{"formula": "pristine molybdenum (110) substrate", "case": "C atom (in CO; bonded to O, and to 3 Mo of the surface) of reacted CO2 (split into O (on Mo) and CO (on Mo)), θ = 0.89 nm⁻²", "xc": "r²SCAN ΔSCF on r²SCAN+rVV10 geometries", "remark": "other products may be lower", "core-level C 1s binding energy (from the Fermi level, calibrated to one measured line) [eV]": 284.71}
{"formula": "α-cristobalite SiO2(101) with 4.9 single silanols per nm²", "case": "C atom (in C9H17HfN2O3; bonded to 2 H, N and O) of the adsorbed product of the step O-Hf(C5H5)(NMe2)2* + O3 → O-Hf(C5H5)(NMe2)(NMeCH2-OOOH)* (earlier: HfCp(NMe2)3 binds at O-H and loses NMe2 as HNMe2), coverage 0.61 per nm²", "xc": "r²SCAN ΔSCF on r²SCAN+rVV10 geometries", "remark": "its lab check passed, but had no case like this; the product may have lower forms", "core-level C 1s binding energy (from the vacuum level of the adsorbate-free surface, calibrated to one measured line) [eV]": 292.73}
{"formula": "Ru(0001) surface with a 1/4 ML p(2×2) oxygen adlayer in hcp hollow sites", "case": "C atom (bonded to 3 C and Ru; one of 2 alike) of intact adsorbed tricarbonyl(2,3-dimethylbutadiene)ruthenium, θ = 0.99 nm⁻²", "xc": "PBEsol ΔSCF on r²SCAN+rVV10 geometries", "remark": "its lab check passed, but had no case like this; at best metastable, as a reacted form is lower", "core-level C 1s binding energy (from the Fermi level, calibrated to one measured line) [eV]": 284.97}